Computed values

HSE06 gives Cd5S3Te2 (space group I-4m2, #119) (uniaxially strained by -1.5% along [001]) a theoretical lowest direct bandgap of 1.377 eV, an energy difference ΔE with respect to the unstrained lattice of 0.500 meV per atom and a uniaxial stress (tension positive) of -0.358 GPa.
DD-r2SCANH gives GaKO2 (space group I-42d, #122) a theoretical lowest direct bandgap of 6.512 eV.